LaScGa$_2$(1 1 0) surface (Fm-3m, no. 225), 10.0 Å film by HSE06 → calculated band-gap energy 0.00 eV